| crystal | symmetry | functional | result |
|---|---|---|---|
| rhombohedral Al3O3N | R-3m | an optimally tuned hybrid | calculated band gap 7.2 eV |
| InSiS3 | P-31m | r2SCAN | magnetization M 0.0 μB per atom |
| W15CrRh48 | Fmm2 | r2SCAN | K0 306 GPa |
| tetragonal GaCd2CuS4 | I-42m | DD-r2SCANH with spin-orbit coupling | calculated band gap 2.1 eV |